Simulation summary

Task: estimate the GGA-PBEsol result for BiInLi2S4 [C2/m].
Answer: hole mass (harmonic mean over directions) 0.541 m_e

Q: What does GGA-PBEsol give for C2NbV [Fd-3m]?
A: The formation energy is -0.54 eV/atom.